Formula & Symmetry & System & Functional & Result \\
\hline
wurtzite gallium phosphide & P6$_3$mc, #186 & ε$_{biax}$ = +1.5% in the (11$\bar{2}$0) plane & BLYP & lowest q = 0 optical phonon frequency ν$_{opt}$ (minus sign if imaginary) 82.19 cm-1 \\
MgPbSeS & P1 & - & PET-MAD-S 1.6 (machine-learned potential) & lowest q = 0 optical phonon frequency ν$_{opt}$ (minus sign if imaginary) 25.38 cm-1 \\
Ca$_2$SiTe$_4$ & I$\bar{4}$2m, #121 & - & DFT (LDA) & lowest q = 0 optical phonon frequency ν$_{opt}$ (minus sign if imaginary) 29.76 cm-1 \\
MgZn3S4 & C2/m & on the lattice of MgCd3S4 & LC-ωPBE & lowest q = 0 optical phonon frequency ν$_{opt}$ (minus sign if imaginary) -98.02 cm-1 \\
CaCu$_2$Si$_2$N & I4/mmm, #139 & - & DFT-HSE06 & lowest q = 0 optical phonon frequency ν$_{opt}$ (minus sign if imaginary) 120.0 cm-1 \\
AlSb & F-43m & +1% uniaxial strain along [110] & PBEsol+D3(BJ) & lowest q = 0 optical phonon frequency ν$_{opt}$ (minus sign if imaginary) 327.3 cm-1 \\
ordered K$_{0.5}$Na$_{0.5}$CaFBr$_2$ & Amm2, #38 & - & SevenNet-0 (machine-learned potential) & lowest q = 0 optical phonon frequency ν$_{opt}$ (minus sign if imaginary) 35.85 cm-1 \\
fluorite cadmium fluoride & - & - & rev-vdW-DF2 & lowest q = 0 optical phonon frequency ν$_{opt}$ (minus sign if imaginary) 218.6 cm-1 \\
IrRhAgGa & F$\bar{4}$3m, #216 & keeping the IrRhZnGa lattice & PET-OMAD-S (machine-learned potential) & lowest q = 0 optical phonon frequency ν$_{opt}$ (minus sign if imaginary) 164.8 cm-1 \\
3R-MoS2 & R3m & +1% uniaxial strain along [1-100] & rVV10 & lowest q = 0 optical phonon frequency ν$_{opt}$ (minus sign if imaginary) 267.9 cm-1 \\
Sn$_3$Pb$_5$O$_{12}$ & P1, #1 & - & DFT-PBEsol & lowest q = 0 optical phonon frequency ν$_{opt}$ (minus sign if imaginary) 42.79 cm-1 \\
L10 AuCu & P4/mmm, #123 & - & PET-OMAD-S (machine-learned potential) & lowest q = 0 optical phonon frequency ν$_{opt}$ (minus sign if imaginary) 145.4 cm-1 \\
SiC (silicon carbide) & P3m1, #156 & under biaxial strain of +3% in the (11$\bar{2}$0) plane, other dimensions fixed & DFT-r2SCAN & lowest q = 0 optical phonon frequency ν$_{opt}$ (minus sign if imaginary) 167.9 cm-1 \\
Ti$_2$W$_2$Ru & I4/mmm, #139 & - & DFT-PBEsol & lowest q = 0 optical phonon frequency ν$_{opt}$ (minus sign if imaginary) 114.5 cm-1 \\
half-Heusler TiPtGe & F$\bar{4}$3m, #216 & ε$_{biax}$ = -0.8% in the (001) plane & DFT-r2SCAN & lowest q = 0 optical phonon frequency ν$_{opt}$ (minus sign if imaginary) 197.4 cm-1 \\
In3Ga2Al2Sb7 & R3m & - & DFT-r2SCAN & lowest q = 0 optical phonon frequency ν$_{opt}$ (minus sign if imaginary) 23.77 cm-1; isotropic average of the lattice thermal conductivity tensor at room temperature 12.80 W m⁻¹ K⁻¹; κ$_{ph}$(300 K) perpendicular to the c axis 14.98 W m⁻¹ K⁻¹; lattice thermal conductivity parallel to c (300 K) 8.453 W m⁻¹ K⁻¹; Tr(κ$_L$)/3 at room temperature with zero isotopic mass variance 12.97 W m⁻¹ K⁻¹ \\